Calculated properties

r2SCAN+rVV10 gives the ligand transfer O* + PCl3 → O-PCl2* + Cl*, which hands Cl to a top Al atom (originally bonded to 3 O) on clean α-Al<sub>2</sub>O<sub>3</sub>(0001) (1.37 nm² slab cell) (remark: not checked against measurements; other bonds change too) a reaction energy referenced to the separated reactants of -4.76 eV.